Computed values

r²SCAN run on Cu₂Li₄Pd₃ (space group P1̄, triclinic) finished: bulk modulus = 84 GPa